DFT results

| Compound | Space group | System | experiment | Method | Remark | Work function [eV] |
|---|---|---|---|---|---|---|
| monoclinic molybdenum cobalt sulfide (Mo$_2$CoS$_4$) | No. 12 | (001) facet, film 10.8 angstroms in thickness | - | DFT-r2SCAN | - | 5.3 |
| PtTe2 | - | (10-10) film, about 14 Å thick | - | DFT-PBE | - | 4.9 |
| tetragonal aluminum antimonide(100) surface | No. 119 | film 13.7 angstroms in thickness | AlSb (zincblende, F-43m): work function 4.86 eV | DFT-PBE | - | 4.1 |
| orthorhombic Ta-Mo compound TaMo(100) surface | No. 65 | film 9.7 angstroms in thickness | - | DFT-r2SCAN | - | 3.8 |
| titanium disilicide | - | film, in (001) orientation,, about 7 Å thick, with tantalum in place of the outermost silicon | - | DFT-r2SCAN | - | 4.7 |
| monoclinic ordered NiGe$_{0.5}$Si$_{0.5}$(100) surface | No. 4 | film 4.7 angstroms in thickness | - | r2SCAN+rVV10 | - | 4.7 |
| orthorhombic antimony(III) telluride(010) surface | No. 71 | film 12.5 angstroms in thickness | Sb2Te3 (R-3m): work function 4.45 eV (bulk material) | DFT-PBEsol | - | 4.3 |
| monoclinic Rh-Co-Al compound Rh$_3$Co$_2$Al$_5$(100) surface | No. 12 | film 12.0 angstroms in thickness | - | DFT-PBE | - | 4.5 |
| TiH2 | - | (111) film, about 8 Å thick | - | optB86b-vdW | - | 4.3 |
| 1T-TiSe2 | P-3m1 | sheet, 3 layers | - | vdW-DF | - | 5.4 |
| orthorhombic titanium molybdenum selenide (TiMoSe$_4$) | No. 51 | freestanding sheet, 2 layers thick | - | PBE+D3(BJ) | - | 5.6 |
| B20 CoSi | P213 | (001) surface, 6.6 Å film | CoSi (P213): work function 4.87 eV (polycrystal) | DFT-PBEsol | - | 4.7 |
| NbC | - | (001) film, about 11 Å thick, with Hf for the outermost Nb | - | DFT-PBE | - | 3.3 |
| Mn-Sn compound Mn$_3$Sn | - | film, in (0001) orientation,, about 8 Å thick, with nickel in place of the outermost manganese | - | DFT-r2SCAN | - | 4.7 |
| WGeSi | - | film, in (100) orientation,, about 8 Å thick, with vanadium in place of the outermost germanium | - | DFT-PBEsol | - | 4.6 |
| monoclinic ordered TiSi$_{0.5}$Ge$_{0.5}$(010) surface | No. 12 | film 7.3 angstroms in thickness | - | DFT-PBEsol | - | 4.1 |
| HfSTe | - | Bi$_\text{Te}$ in a sheet, dopant: Bi, 8.33% | - | DFT (LDA) | doubtful | 5.1 |
| hexagonal dihafnium sulfide(10$\bar{1}$0) surface | No. 194 | film 8.8 angstroms in thickness | - | vdW-DF-cx | - | 3.5 |
| Au | Fm-3m | (111) surface, 9.4 Å film | work function 5.3 eV (single crystal, (111) face) | revPBE | - | 4.9 |
| marcasite-type RuP2 | Pnnm | (110) surface, 7.7 Å film | - | HSEsol | - | 4.8 |
| orthorhombic ordered NbW$_{0.5}$Mo$_{0.5}$(010) surface | No. 65 | film 6.8 angstroms in thickness | - | DFT (LDA) | - | 4.9 |
| scandium vanadium nitride (Sc$_2$VN$_3$) | - | film, in (10$\bar{1}$0) orientation,, ≈8-Å-thick layer, film plane {211} in the underlying cubic frame | - | DFT-PBE | - | 3.0 |
| monoclinic ordered MoS$_{0.75}$Te$_{1.25}$ | No. 6 | freestanding sheet, 1 monolayer | - | DFT (LDA) | doubtful | 4.6 |
| trigonal manganese iron telluride (MnFeTe$_2$) | No. 164 | (11$\bar{2}$0) facet, film 4.1 angstroms in thickness | - | DFT-PBEsol | - | 4.5 |
| Ni-Pt compound NiPt | - | film, in (100) orientation,, approx. thickness: 9 Å, orientation: {111} (parent cubic basis), substitution: Pd for outermost Pt | - | DFT-PBE | - | 5.0 |
| SrSnP | P4/nmm | (100) surface, 6.5 Å film | - | DFT-r2SCAN | - | 3.3 |
| NiSi | Pmmn | (001) surface, 18.7 Å film | NiSi (Pnma): work function 4.82 eV | DFT-r2SCAN | - | 4.6 |
| cubic europium telluride(001) surface | No. 225 | film 12.7 angstroms in thickness | EuTe (Fm-3m): work function 3.6 eV | DFT-PBEsol | - | 3.1 |
| orthorhombic Co-Fe compound CoFe(010) surface | No. 65 | film 8.1 angstroms in thickness | - | DFT-PBE | - | 4.9 |
| tetragonal tin copper oxide (SnCuO$_2$) | No. 99 | freestanding sheet, 1 monolayer | - | DFT (LDA) | doubtful | 5.2 |
| BiSb3Te6 | - | As substituting for Te (site 3 of 6) in a sheet, 1 in 18 | - | DFT-r2SCAN | - | 4.7 |
| beta-cesium chromium trichloride(010) surface | - | film 10.7 angstroms in thickness | - | DFT-PBEsol | not the ground state | 3.6 |